Computed values

r²SCAN gives a (11-20) slab of RbSnInCl6 in P312, trigonal (t_film = 3.5 Å) an ionization energy of 7.1 eV.

CAM-B3LYP predicts that molybdenum substituting for zinc in stannite Cu2ZnSnS4 (site fraction 1/5) has a largest local spin magnetic moment μ_spin of 1.014 μB.

vdW-DF3-opt2 predicts that a (001) slab of Cs2CaF4 in I4/mmm, tetragonal (t_film = 22.1 Å) has an electron affinity χ of 1.2 eV.

rVV10 gives neutral antisite indium on the nickel sublattice (next to 8 Ni and 4 V) in VNi6In in P4/mmm, tetragonal (supercell size: 32 atoms, reference: pure elements) (remark: doubtful: it includes the strain energy of another functional's geometry) a formation enthalpy of 2.4 eV.